Simulation summary

* rhombohedral K₃Au₃As₂ (space group R3̄m, No. 166): HSE06 calculated VBM–CBM gap 1.39 eV
* KPbCl3 (space group Pm-3m): r2SCAN+rVV10 calculated VBM–CBM gap 2.35 eV
* rhombohedral SrMgC₄ (space group R32, No. 155): HSE06 calculated VBM–CBM gap 3.59 eV
* Cs2PoF6 (space group P-3m1): HSE06 calculated VBM–CBM gap 6.07 eV